Simulation summary

[r2SCAN meta-GGA] Zr6Bi2Sb (space group P-62m, No. 189): ε2^inter(0.5 eV) = 41, ε2^inter(0.75 eV) = 38, ε2^inter(1 eV) = 33, ε2^inter(1.25 eV) = 36, ε2^inter(1.5 eV) = 31, ε2^inter(2 eV) = 20
[r2SCAN meta-GGA] Ca5AuPb4 (space group P4/mmm): ε2^inter(3 eV) = 7.9, ε2^inter(5 eV) = 5.9
[r2SCAN meta-GGA] Ti3GeN2 (space group P63/mmc): ε2^inter(3 eV) = 9.2, ε2^inter(5 eV) = 8.0
[r2SCAN meta-GGA] Mg6RhIr2 (space group P-3m1, No. 164): ε2^inter(3 eV) = 9.6, ε2^inter(5 eV) = 4.7
[r2SCAN meta-GGA] Ni2ZnGa2 (space group P4/mbm): ε2^inter(3 eV) = 12, ε2^inter(5 eV) = 16
[r2SCAN meta-GGA] HfTiRu (space group Imma): ε2^inter(0.5 eV) = 60, ε2^inter(0.75 eV) = 62, ε2^inter(1 eV) = 53, ε2^inter(1.25 eV) = 43, ε2^inter(1.5 eV) = 34, ε2^inter(2 eV) = 27
[r2SCAN meta-GGA] CaLaPt5Ge2 (space group P4/mmm, No. 123): ε2^inter(3 eV) = 11, ε2^inter(5 eV) = 8.1
[r2SCAN meta-GGA] NbNiRuPt (space group Pmmm, No. 47): ε2^inter(0.5 eV) = 29, ε2^inter(0.75 eV) = 31, ε2^inter(1 eV) = 36, ε2^inter(1.25 eV) = 49, ε2^inter(1.5 eV) = 57, ε2^inter(2 eV) = 45